rev-vdW-DF2 run on tetragonal SeO3 (P-42_1c, tetragonal), at 4 GPa (remark: doubtful) finished: hole effective mass (harmonic mean over directions) = 4.976 m_e
DFT (r2SCAN) run on beta-Mn2V2O7 (C2/m), -2.4% biaxial strain in the (001) plane, other dimensions held (remark: without LO-TO splitting) finished: ω_max(Γ) = 832 cm^-1
TM run on tetragonal vanadium iron cobalt germanide VFeCoGe (P4mm, tetragonal) finished: ΔEf = -0.24 eV per atom
DFT-PBEsol run on hexagonal intermetallic MnNiGa (P6_3/mmc, hexagonal) finished: ΔEf = -0.26 eV per atom
PET-OMat-S (machine-learned potential) run on rhombohedral intermetallic WPd4 (R-3m, rhombohedral) finished: V/N = 15.4 A^3/atom
DFT-PBEsol run on trigonal In3Ga3P5As (P3m1, trigonal), +2% uniaxial strain along [1-100] finished: V/N = 23.4 A^3/atom
HSEsol run on InGa2 (I4/mmm), +1% uniaxial strain along [100] (remark: doubtful: differences from other cells or methods may come from unequal k-meshes, smearings or other settings) finished: V/N = 20.4 A^3/atom
HSE12s run on orthorhombic intermetallic CoRhNiAg (Cmm2, orthorhombic) finished: theoretical E_gap = 0.00 eV
LAK run on monoclinic lanthanum molybdenum nitride LaMoN3 (P2_1/m, monoclinic), -1% biaxial strain in the (001) plane finished: theoretical E_gap = 1.79 eV
mBEEF run on rhombohedral radium molybdenum fluoride RaMoF6 (R-3m, rhombohedral), -2% biaxial strain in the (11-20) plane finished: largest atomic spin magnetic moment = 1.730 Bohr magnetons
PET-OMat-S (machine-learned potential) run on rhombohedral intermetallic Nb7Ni (R-3m, rhombohedral), +1% uniaxial strain along [11-20] finished: V/N = 17.5 A^3/atom
DFT (r2SCAN) run on MnPtCu2 (P4/mmm), at 5 GPa finished: V/N = 12.9 A^3/atom
HSE06+D3(BJ) run on trigonal NbW3S5Te3 (P3m1, trigonal) finished: density of states within about 0.4 eV of the Fermi energy = 0.213 states/eV per atom
DFT-PBEsol run on hexagonal rubidium yttrium thallium selenide RbY2TlSe4 (P-6m2, hexagonal) finished: ΔEf = -1.56 eV per atom
DFT (r2SCAN) run on hexagonal cesium silver gold telluride Cs2AgAuTe2 (P-6m2, hexagonal) (remark: without LO-TO splitting) finished: ω_max(Γ) = 135 cm^-1
PET-OMat-S (machine-learned potential) run on rhombohedral Nb5CN4 (R-3m, rhombohedral), at 6 GPa finished: V/N = 10.9 A^3/atom
DFT (r2SCAN) run on rhombohedral thallium gallium fluoride TlGaF6 (R-3, rhombohedral) finished: electron effective mass = 0.57 m_e
r2SCAN-L run on rhombohedral SnGeO3 (R-3, rhombohedral), +2% uniaxial strain along [11-20] finished: theoretical direct gap Eg,dir = 3.148 eV
PET-MAD-S 1.6 (machine-learned potential) run on hexagonal intermetallic Zn3PdGa2Al3 (P-62m, hexagonal) finished: min. optical phonon freq. at Γ (imag. as negative) = 64.15 cm^-1
BEEF-vdW run on rhombohedral hafnium zirconium niobium nitride HfZrNbN2 (R3m, rhombohedral) finished: density of states within about 0.2 eV of the Fermi energy = 0.372 states/eV per atom
DFT-PBEsol run on As2Se3, 2D sheet, +2.4% biaxial strain in its plane finished: E_vac − E_VBM = 5.31 eV
DFT (LDA) run on cubic lead tin titanium oxide Pb2SnTiO6 (Fm-3m, cubic) finished: electron effective mass = 0.29 m_e
DFT-PBEsol run on BaVO2H (P4/mmm) finished: net magnetization = 0.00 μ_B/atom
DFT (r2SCAN) run on rhombohedral CdHg2S2Se (R3m, rhombohedral) finished: min. optical phonon freq. at Γ (imag. as negative) = 20.75 cm^-1